crystal	symmetry	functional	ρλ along the worst axis [×10⁻¹⁶ Ω m²]
MgTi2Pd8	C2/m	r²SCAN	21.6